Simulation summary

* Mo4Ag3 in Fmmm: EAM (force field) (remark: doubtful: it relaxed to a cell whose proportions differ from the given one's by over 8%) polycrystalline shear modulus in the Voigt-Reuss-Hill approximation 63.70 GPa, E$_{VRH}$ 169.5 GPa, polycrystalline Poisson's ratio ν (Hill average) 0.330, longitudinal sound velocity v$_l$ (polycrystalline) 4.995 km/s, transverse acoustic velocity v$_T$ in polycrystalline form 2.516 km/s, Debye temperature from elastic constants 328.8 K
* Mg$_2$IrO$_4$ in P2/m, no. 10: PBEsol (remark: doubtful) K$_0$ 136 GPa
* Nb$_2$Au in I4/mcm, no. 140: HSE06 density of electronic states g(E) within roughly 0.2 eV on either side of the Fermi level 0.607 states/eV per atom
* ZrNbC$_2$ in P-3m1, no. 164: PBEsol density of electronic states g(E) within roughly 0.4 eV on either side of the Fermi level 0.283 states/eV per atom, polycrystalline shear modulus in the Voigt-Reuss-Hill approximation 199.5 GPa, E$_{VRH}$ 482.3 GPa, elastic tensor component C$_{11}$ 531.0 GPa, elastic tensor component C$_{12}$ 132.4 GPa, elastic tensor component C$_{13}$ 163.5 GPa; vs measured: Zr0.5Nb0.5C (alloy, Fm-3m): Young's modulus 451 GPa (before irradiation)